DFT results

- diamond-cubic Ge, fluorine interstitial paired with a vacancy, at the measured lattice, charge -1, spin 1, about Cs symmetry, nucleus: Ge with 4 Ge at 2.45 to 2.50 Å, 2.5 Å from the atom with the most spin, mean of 2 alike: HSE06 (remark: the ground state is unsure; probably depends on the cell's size; the isotropic part lacks core polarization) isotropic hyperfine coupling A_iso of the ⁷³Ge nucleus -9.05 MHz, b(⁷³Ge) (hyperfine tensor with A∥ = a + 2b) -0.89 MHz
- alpha-quartz GeO2 (P3121), aluminum substituting for germanium, charge 0, spin 1/2, about C1 symmetry, nucleus: Ge with 4 O at 1.72 to 1.75 Å, 3.97 Å from the atom with the most spin: DD-PBE0 on HSE06 geometries (remark: HSE06, which gave the structure, may spread the hole too far; the isotropic part lacks core polarization) isotropic hyperfine coupling A_iso of the ⁷³Ge nucleus 2.39 MHz, b(⁷³Ge) (hyperfine tensor with A∥ = a + 2b) -0.10 MHz